HSE06-D3(BJ)//r²SCAN+rVV10 run on Si(111), with one OH on each top Si atom, reaction O-H* + Ti(NMe2)4 → O-Ti(NMe2)3* + HNMe2 (first ligand exchange), periodic cell with a 1.15 nm² cross section (remark: r2SCAN+rVV10 missed its lab check on barriers; the saddle may be that of another motion) finished: energy barrier from an intermediate = 0.09 eV, energy of the activated complex with the isolated reactants taken as zero = -0.77 eV, E(TS) − E(adsorbed products) = 0.94 eV, overall barrier E_b (biggest climb from any state to a downstream state, up to and including desorption) = 0.37 eV